Relaxed structures from a DFT study of interstitial F at the perfect screw dislocation in Ge (Fd-3m)

They can include metastable forms and reference structures, such as a clean host or a free molecule. Learned potentials proposed many of the starting structures, and made any amorphous part.

The defect in the dipole's cell (FGe576, charge -1), relaxed in r2SCAN:
577
Lattice="21.2816 -19.7002 2.0054 20.7081 19.7002 -2.014 0 0 16.0607" pbc="T T T"
Ge 30.173 10.257 -1.004
Ge 27.841 9.482 -0.766
Ge 13.866 6.902 -0.654
Ge 13.873 9.361 -0.717
Ge 25.52 6.204 -0.563
Ge 16.189 10.206 -0.58
Ge 23.175 10.29 -0.565
Ge 16.187 12.666 -0.551
Ge 25.489 13.594 -0.605
Ge 18.554 6.138 -0.486
Ge 20.867 6.985 -0.475
Ge 20.858 9.444 -0.518
Ge 23.169 12.751 -0.514
Ge 18.502 13.509 -0.47
Ge 18.585 3.681 -0.337
Ge 18.478 15.967 -0.333
Ge 20.782 16.824 -0.313
Ge 20.718 19.279 -0.06
Ge 16.446 0.378 -0.031
Ge 40.808 0.404 0.001
Ge 14.189 -0.475 0.052
Ge 5.839 0.475 0.093
Ge 25.748 -3.669 0.404
Ge 14.114 -2.938 0.372
Ge 5.714 2.923 0.376
Ge 36.071 3.623 0.375
Ge 33.754 2.758 0.506
Ge 28.072 -2.839 0.566
Ge 8.047 3.671 0.627
Ge 11.827 -6.295 0.745
Ge 11.836 -3.876 0.664
Ge 8.047 6.15 0.735
Ge 30.459 -6.97 0.887
Ge 31.358 6.971 0.88
Ge 30.463 -9.438 0.961
Ge 10.361 9.417 1.016
Ge 31.357 9.431 0.952
Ge 9.473 -6.984 1.086
Ge 10.361 6.951 1.097
Ge 32.768 -6.148 1.235
Ge 29.01 6.252 1.213
Ge 12.695 10.197 1.24
Ge 28.973 3.815 1.292
Ge 26.675 10.294 1.288
Ge 26.676 12.762 1.349
Ge 32.768 -3.658 1.35
Ge 7.067 -2.77 1.439
Ge 12.754 2.796 1.409
Ge 15.051 6.104 1.401
Ge 17.363 9.4 1.443
Ge 24.349 9.476 1.425
Ge 15.012 13.485 1.443
Ge 22.04 6.17 1.541
Ge 17.37 6.942 1.494
Ge 24.354 7.017 1.457
Ge 19.679 10.244 1.488
Ge 19.671 12.703 1.53
Ge 21.983 13.549 1.517
Ge 4.753 -3.638 1.565
Ge 35.108 -2.939 1.583
F 30.544 0.261 1.607
Ge 26.687 2.936 1.59
Ge 15.071 3.642 1.555
Ge 10.755 -0.568 1.675
Ge 19.758 2.857 1.706
Ge 22.062 3.71 1.683
Ge 21.952 16.005 1.662
Ge 34.951 -0.496 1.851
Ge 26.672 0.486 1.916
Ge 17.539 -0.455 2.037
Ge 24.407 -0.4 1.999
Ge 2.292 0.44 1.986
Ge 12.972 0.37 1.969
Ge 19.839 0.403 1.984
Ge 37.278 0.374 1.977
Ge 6.973 -0.339 2.123
Ge 20.041 -16.841 2.267
Ge 22.346 -15.984 2.29
Ge 22.236 -3.697 2.302
Ge 17.593 -2.912 2.274
Ge 24.545 -2.85 2.346
Ge 37.252 2.824 2.336
Ge 22.32 -13.526 2.43
Ge 19.956 -7 2.437
Ge 15.287 -3.757 2.38
Ge 4.544 3.742 2.388
Ge 17.656 -12.764 2.471
Ge 24.635 -12.685 2.512
Ge 17.649 -10.303 2.524
Ge 24.633 -10.225 2.545
Ge 19.966 -9.46 2.479
Ge 15.301 -6.213 2.521
Ge 22.27 -6.156 2.45
Ge 15.335 -13.608 2.56
Ge 26.955 -6.922 2.626
Ge 10.625 -2.895 2.609
Ge 12.985 -9.499 2.731
Ge 26.95 -9.381 2.688
Ge 12.988 -7.048 2.739
Ge 29.307 -3.652 2.712
Ge 32.568 3.648 2.653
Ge 29.294 -6.127 2.836
Ge 9.202 3.008 2.76
Ge 32.547 6.115 2.812
Ge 9.104 0.598 3.048
Ge 30.176 10.267 3.016
Ge 33.979 -7.047 3.234
Ge 8.3 -6.126 3.163
Ge 11.549 6.111 3.174
Ge 8.317 -3.653 3.285
Ge 30.211 3.079 3.252
Ge 11.551 3.642 3.318
Ge 27.846 7.013 3.281
Ge 13.866 9.396 3.299
Ge 27.847 9.477 3.269
Ge 31.604 -2.875 3.398
Ge 13.872 6.93 3.365
Ge 16.19 10.213 3.433
Ge 23.17 10.282 3.447
Ge 25.484 13.582 3.396
Ge 30.027 0.682 3.503
Ge 18.546 6.13 3.526
Ge 25.521 6.207 3.46
Ge 20.861 6.978 3.536
Ge 20.854 9.437 3.493
Ge 16.183 12.67 3.461
Ge 23.166 12.741 3.496
Ge 18.497 13.517 3.544
Ge 36.282 -3.757 3.588
Ge 3.547 -2.836 3.631
Ge 16.263 2.816 3.622
Ge 25.529 3.751 3.601
Ge 38.59 -2.911 3.695
Ge 23.229 2.893 3.714
Ge 18.573 3.671 3.674
Ge 18.476 15.977 3.683
Ge 20.779 16.828 3.705
Ge 38.53 -0.452 3.925
Ge 27.863 -0.394 3.937
Ge 3.383 -0.392 3.982
Ge 21.006 -0.423 4.017
Ge 16.308 0.37 3.99
Ge 23.291 0.438 3.988
Ge 33.964 0.381 4.007
Ge 40.833 0.403 3.981
Ge 20.699 19.281 3.978
Ge 13.989 -0.492 4.101
Ge 5.639 0.462 4.072
Ge 23.522 -16.807 4.27
Ge 18.86 -16.03 4.307
Ge 18.762 -3.732 4.299
Ge 21.067 -2.878 4.278
Ge 21.147 -12.723 4.448
Ge 18.789 -6.19 4.438
Ge 25.729 -3.657 4.425
Ge 14.113 -2.94 4.386
Ge 5.712 2.923 4.391
Ge 36.072 3.645 4.411
Ge 18.831 -13.57 4.456
Ge 25.807 -13.502 4.523
Ge 21.138 -10.263 4.49
Ge 16.48 -9.488 4.548
Ge 23.456 -9.423 4.537
Ge 16.475 -7.029 4.517
Ge 23.447 -6.961 4.486
Ge 31.798 -0.602 4.503
Ge 14.168 -12.786 4.621
Ge 25.766 -6.121 4.588
Ge 11.78 -3.689 4.64
Ge 28.048 -2.818 4.582
Ge 33.756 2.8 4.578
Ge 28.129 -12.687 4.697
Ge 14.165 -10.331 4.689
Ge 28.13 -10.23 4.712
Ge 11.781 -6.168 4.746
Ge 7.991 3.858 4.682
Ge 8.002 6.277 4.765
Ge 30.467 -6.992 4.909
Ge 31.36 6.956 4.892
Ge 30.46 -9.452 4.974
Ge 10.366 9.422 5.034
Ge 31.355 9.421 4.964
Ge 9.467 -6.967 5.111
Ge 10.357 6.963 5.107
Ge 32.822 -6.299 5.233
Ge 32.84 -3.877 5.329
Ge 29.036 6.176 5.256
Ge 12.697 10.202 5.285
Ge 26.659 10.315 5.297
Ge 7.074 -2.811 5.42
Ge 29.017 3.703 5.385
Ge 15.049 6.088 5.413
Ge 24.343 9.476 5.44
Ge 26.659 12.772 5.365
Ge 12.763 2.757 5.454
Ge 17.368 6.936 5.509
Ge 24.345 7.017 5.473
Ge 17.363 9.398 5.457
Ge 19.681 10.243 5.5
Ge 19.674 12.704 5.54
Ge 15.021 13.478 5.466
Ge 21.99 13.553 5.529
Ge 4.757 -3.658 5.566
Ge 35.119 -2.941 5.601
Ge 26.693 2.927 5.615
Ge 15.078 3.621 5.573
Ge 22.032 6.172 5.554
Ge 9.07 0.55 5.69
Ge 19.749 2.858 5.717
Ge 22.053 3.714 5.696
Ge 21.962 16.013 5.674
Ge 35.201 -0.48 5.908
Ge 26.771 0.483 5.942
Ge 17.536 -0.458 6.001
Ge 6.854 -0.387 5.988
Ge 24.472 -0.395 6.024
Ge 19.82 0.403 5.969
Ge 37.454 0.378 6.002
Ge 12.853 0.325 6.131
Ge 2.29 0.437 6.05
Ge 20.047 -16.844 6.275
Ge 22.352 -15.994 6.3
Ge 22.238 -3.692 6.323
Ge 17.585 -2.912 6.281
Ge 37.283 2.823 6.346
Ge 22.326 -13.535 6.443
Ge 15.282 -3.762 6.4
Ge 24.547 -2.844 6.375
Ge 4.541 3.74 6.399
Ge 17.659 -12.755 6.491
Ge 24.64 -12.693 6.527
Ge 17.651 -10.296 6.542
Ge 19.967 -9.455 6.498
Ge 19.958 -6.996 6.457
Ge 15.3 -6.218 6.529
Ge 22.272 -6.151 6.469
Ge 15.342 -13.595 6.592
Ge 24.631 -10.236 6.559
Ge 26.949 -6.959 6.636
Ge 9.201 2.874 6.628
Ge 12.978 -9.497 6.716
Ge 26.956 -9.423 6.697
Ge 12.979 -7.037 6.703
Ge 29.282 -3.685 6.707
Ge 32.508 3.639 6.705
Ge 29.275 -6.15 6.845
Ge 10.625 -3.023 6.771
Ge 32.526 6.112 6.839
Ge 30.172 10.258 7.027
Ge 31.772 -0.662 7.071
Ge 10.725 -0.614 7.061
Ge 8.279 -6.123 7.187
Ge 11.529 6.103 7.183
Ge 33.983 -7.044 7.301
Ge 8.276 -3.656 7.331
Ge 31.635 -3.073 7.278
Ge 11.511 3.631 7.303
Ge 27.827 7.044 7.26
Ge 13.875 9.356 7.312
Ge 27.835 9.493 7.261
Ge 30.202 2.882 7.39
Ge 13.868 6.899 7.375
Ge 16.19 10.203 7.45
Ge 25.487 13.596 7.421
Ge 18.552 6.139 7.543
Ge 25.517 6.203 7.47
Ge 20.857 9.445 7.511
Ge 23.173 10.291 7.463
Ge 16.191 12.662 7.479
Ge 23.167 12.752 7.515
Ge 36.291 -3.766 7.599
Ge 3.567 -2.838 7.637
Ge 16.279 2.826 7.648
Ge 25.523 3.746 7.619
Ge 20.865 6.986 7.554
Ge 18.504 13.507 7.56
Ge 38.593 -2.912 7.72
Ge 23.219 2.894 7.723
Ge 18.583 3.682 7.692
Ge 18.483 15.965 7.698
Ge 20.785 16.824 7.718
Ge 33.902 0.325 7.881
Ge 38.552 -0.458 7.993
Ge 3.52 -0.39 8.005
Ge 20.965 -0.423 8.017
Ge 27.848 -0.397 8.031
Ge 16.445 0.379 7.997
Ge 23.258 0.438 7.973
Ge 40.828 0.406 8.024
Ge 20.723 19.278 7.972
Ge 14.187 -0.474 8.081
Ge 5.837 0.475 8.122
Ge 23.517 -16.805 8.294
Ge 18.878 -16.021 8.319
Ge 18.751 -3.728 8.313
Ge 21.056 -2.877 8.291
Ge 30.062 0.552 8.326
Ge 25.746 -3.668 8.438
Ge 14.114 -2.938 8.401
Ge 5.713 2.922 8.405
Ge 36.078 3.626 8.412
Ge 18.842 -13.564 8.469
Ge 25.81 -13.503 8.547
Ge 21.154 -12.721 8.459
Ge 21.142 -10.263 8.503
Ge 16.465 -7.031 8.534
Ge 23.449 -6.964 8.5
Ge 18.779 -6.187 8.453
Ge 14.15 -12.775 8.642
Ge 16.474 -9.49 8.565
Ge 23.459 -9.422 8.55
Ge 25.768 -6.129 8.598
Ge 28.062 -2.822 8.603
Ge 33.768 2.754 8.552
Ge 14.147 -10.307 8.703
Ge 11.835 -3.875 8.694
Ge 8.046 3.669 8.657
Ge 28.123 -12.668 8.764
Ge 28.127 -10.216 8.759
Ge 11.826 -6.294 8.775
Ge 8.047 6.147 8.765
Ge 30.465 -6.985 8.92
Ge 31.352 6.977 8.913
Ge 30.464 -9.449 8.992
Ge 10.362 9.411 9.049
Ge 31.358 9.436 8.982
Ge 9.472 -6.983 9.116
Ge 10.361 6.946 9.129
Ge 28.998 6.281 9.245
Ge 32.79 -6.205 9.268
Ge 28.98 3.859 9.33
Ge 12.701 10.177 9.277
Ge 26.671 10.305 9.315
Ge 32.81 -3.74 9.38
Ge 12.753 2.796 9.44
Ge 15.051 6.105 9.434
Ge 26.673 12.77 9.377
Ge 7.065 -2.768 9.469
Ge 17.371 6.941 9.525
Ge 24.35 7.021 9.486
Ge 17.363 9.4 9.476
Ge 24.347 9.48 9.454
Ge 19.679 10.244 9.519
Ge 15.018 13.474 9.477
Ge 21.983 13.549 9.549
Ge 4.751 -3.636 9.593
Ge 35.13 -2.954 9.614
Ge 26.702 2.925 9.621
Ge 15.071 3.643 9.587
Ge 22.036 6.172 9.571
Ge 19.67 12.703 9.563
Ge 10.755 -0.567 9.704
Ge 19.753 2.858 9.737
Ge 22.057 3.713 9.714
Ge 21.951 16.006 9.696
Ge 35.044 -0.507 9.884
Ge 26.632 0.463 9.94
Ge 24.375 -0.399 10.027
Ge 2.295 0.439 10.017
Ge 12.972 0.37 10
Ge 19.827 0.405 10.016
Ge 37.341 0.373 10.005
Ge 17.531 -0.454 10.069
Ge 6.97 -0.339 10.154
Ge 20.048 -16.84 10.295
Ge 22.35 -15.983 10.319
Ge 22.233 -3.7 10.332
Ge 17.59 -2.911 10.306
Ge 15.285 -3.756 10.411
Ge 24.537 -2.847 10.374
Ge 37.269 2.824 10.364
Ge 4.545 3.742 10.419
Ge 22.323 -13.526 10.46
Ge 17.659 -12.763 10.502
Ge 24.636 -12.685 10.542
Ge 19.966 -9.46 10.51
Ge 19.954 -7.001 10.468
Ge 22.268 -6.157 10.48
Ge 15.34 -13.607 10.594
Ge 17.649 -10.303 10.555
Ge 24.633 -10.226 10.575
Ge 15.3 -6.212 10.552
Ge 10.624 -2.894 10.639
Ge 26.95 -9.384 10.718
Ge 26.956 -6.927 10.654
Ge 29.315 -3.661 10.728
Ge 32.55 3.65 10.677
Ge 12.985 -9.496 10.762
Ge 12.988 -7.046 10.769
Ge 9.201 3.008 10.791
Ge 32.547 6.116 10.84
Ge 29.294 -6.133 10.86
Ge 30.093 0.602 10.953
Ge 30.175 10.274 11.045
Ge 9.102 0.598 11.079
Ge 8.299 -6.123 11.192
Ge 30.204 3.013 11.245
Ge 11.549 6.11 11.207
Ge 33.991 -7.074 11.275
Ge 8.315 -3.651 11.314
Ge 27.834 7.043 11.303
Ge 13.867 9.393 11.341
Ge 27.841 9.498 11.298
Ge 31.638 -2.941 11.38
Ge 11.551 3.641 11.351
Ge 13.873 6.928 11.402
Ge 25.484 13.582 11.429
Ge 25.518 6.211 11.487
Ge 20.854 9.438 11.525
Ge 16.191 10.211 11.468
Ge 23.17 10.283 11.479
Ge 16.184 12.668 11.498
Ge 23.166 12.742 11.528
Ge 36.293 -3.768 11.621
Ge 25.528 3.754 11.616
Ge 18.545 6.131 11.559
Ge 20.86 6.979 11.568
Ge 18.497 13.515 11.579
Ge 38.597 -2.915 11.729
Ge 3.546 -2.837 11.663
Ge 16.263 2.818 11.654
Ge 23.228 2.897 11.741
Ge 18.573 3.672 11.707
Ge 18.474 15.976 11.721
Ge 20.778 16.827 11.74
Ge 27.966 -0.347 11.886
Ge 38.549 -0.457 11.966
Ge 3.381 -0.392 12.016
Ge 20.994 -0.422 12.05
Ge 16.307 0.371 12.025
Ge 23.273 0.442 12.014
Ge 34.018 0.374 11.986
Ge 40.845 0.403 12.019
Ge 20.697 19.28 12.02
Ge 13.989 -0.491 12.134
Ge 5.638 0.462 12.104
Ge 31.815 -0.599 12.202
Ge 23.524 -16.807 12.301
Ge 18.872 -16.027 12.337
Ge 18.761 -3.731 12.33
Ge 21.066 -2.877 12.307
Ge 25.745 -3.644 12.443
Ge 14.113 -2.938 12.417
Ge 5.712 2.924 12.423
Ge 36.082 3.647 12.434
Ge 18.837 -13.567 12.486
Ge 21.151 -12.72 12.478
Ge 21.141 -10.26 12.52
Ge 16.476 -7.028 12.547
Ge 23.453 -6.956 12.514
Ge 18.789 -6.189 12.468
Ge 25.807 -13.502 12.553
Ge 14.167 -12.784 12.65
Ge 16.481 -9.487 12.579
Ge 23.46 -9.418 12.566
Ge 25.772 -6.111 12.613
Ge 28.059 -2.777 12.577
Ge 33.773 2.793 12.573
Ge 28.129 -12.689 12.728
Ge 14.166 -10.329 12.719
Ge 28.13 -10.232 12.742
Ge 11.78 -3.686 12.67
Ge 7.991 3.859 12.714
Ge 11.782 -6.165 12.776
Ge 8.002 6.279 12.796
Ge 30.465 -6.994 12.935
Ge 31.36 6.967 12.912
Ge 30.459 -9.453 13.003
Ge 31.356 9.428 12.991
Ge 9.466 -6.962 13.14
Ge 10.357 6.966 13.138
Ge 10.365 9.426 13.065
Ge 32.822 -6.311 13.262
Ge 32.839 -3.893 13.347
Ge 29.011 3.728 13.331
Ge 29.033 6.193 13.256
Ge 12.692 10.212 13.322
Ge 26.66 10.316 13.334
Ge 15.05 6.087 13.448
Ge 26.66 12.772 13.4
Ge 7.074 -2.81 13.451
Ge 12.763 2.756 13.485
Ge 17.369 6.936 13.542
Ge 24.346 7.019 13.502
Ge 17.364 9.398 13.49
Ge 24.343 9.477 13.471
Ge 19.682 10.243 13.533
Ge 15.014 13.482 13.5
Ge 4.757 -3.658 13.598
Ge 35.114 -2.949 13.624
Ge 26.698 2.936 13.628
Ge 15.078 3.621 13.607
Ge 22.033 6.173 13.586
Ge 19.675 12.704 13.574
Ge 21.991 13.552 13.561
Ge 9.071 0.551 13.721
Ge 19.751 2.858 13.749
Ge 22.055 3.715 13.725
Ge 21.963 16.012 13.707
Ge 35.187 -0.487 13.928
Ge 26.795 0.486 13.89
Ge 17.538 -0.457 14.036
Ge 6.855 -0.387 14.019
Ge 24.489 -0.392 14.023
Ge 19.821 0.404 14.006
Ge 37.444 0.373 14.031
Ge 2.289 0.437 14.087
Ge 12.854 0.324 14.164
Ge 20.052 -16.844 14.307
Ge 22.355 -15.993 14.331
Ge 22.245 -3.688 14.349
Ge 17.586 -2.911 14.312
Ge 15.283 -3.76 14.431
Ge 24.558 -2.84 14.395
Ge 37.282 2.82 14.373
Ge 4.542 3.742 14.432
Ge 22.328 -13.534 14.474
Ge 17.662 -12.752 14.519
Ge 19.97 -9.452 14.527
Ge 19.961 -6.993 14.486
Ge 22.277 -6.148 14.497
Ge 15.345 -13.592 14.618
Ge 24.642 -12.691 14.558
Ge 17.654 -10.293 14.571
Ge 24.632 -10.233 14.589
Ge 15.302 -6.216 14.559
Ge 12.98 -9.492 14.744
Ge 26.957 -9.42 14.725
Ge 12.98 -7.033 14.732
Ge 26.95 -6.955 14.661
Ge 29.269 -3.671 14.702
Ge 9.201 2.875 14.658
Ge 32.542 3.664 14.699
Ge 10.625 -3.023 14.803
Ge 31.768 -0.647 14.77
Ge 29.273 -6.14 14.867
Ge 32.533 6.131 14.858
Ge 10.725 -0.614 15.093
Ge 8.28 -6.123 15.219
Ge 11.529 6.105 15.213
Ge 33.972 -7.029 15.342
Ge 31.611 -3.027 15.255
Ge 30.207 2.994 15.335
Ge 11.511 3.632 15.333
Ge 27.837 7.029 15.286
Ge 8.276 -3.656 15.362
Ge 36.277 -3.761 15.632
Ge 25.525 3.747 15.634
Ge 3.568 -2.839 15.67
Ge 16.281 2.824 15.679
Ge 38.581 -2.911 15.754
Ge 29.964 0.586 15.774
Ge 23.224 2.893 15.751
Ge 33.828 0.334 15.863
Ge 38.524 -0.457 16.034
Ge 3.523 -0.39 16.038
Ge 20.987 -0.421 16.046
Ge 27.789 -0.428 16.024
Ge 23.291 0.437 15.995
Ge 23.517 -16.805 16.328
Ge 18.876 -16.022 16.349
Ge 18.757 -3.725 16.342
Ge 21.063 -2.875 16.32
Ge 18.84 -13.565 16.499
Ge 21.153 -12.72 16.489
Ge 21.143 -10.262 16.533
Ge 23.45 -6.962 16.53
Ge 18.783 -6.184 16.483
Ge 25.81 -13.501 16.578
Ge 16.477 -9.486 16.595
Ge 23.459 -9.421 16.58
Ge 16.468 -7.027 16.564
Ge 25.771 -6.13 16.626
Ge 14.156 -12.766 16.666
Ge 14.15 -10.3 16.731
Ge 28.123 -12.664 16.795
Ge 28.126 -10.211 16.789
